DFT results

Formula  Case  Theory  Remark  Reaction energy, ΔE [eV]
near-interface Si dangling bond with three C neighbours in SiO2 on the polar 4H-SiC surfaces  0.8 Å into the 4H-SiC from interface 1, the Si face, (0001), of 4H-SiC against SiO2, total charge 0, reaction: Si• + HF → Si-F + H  HISS  one path at one site in one model; the released atom ends up bonded, not free; not checked against measurements  -1.90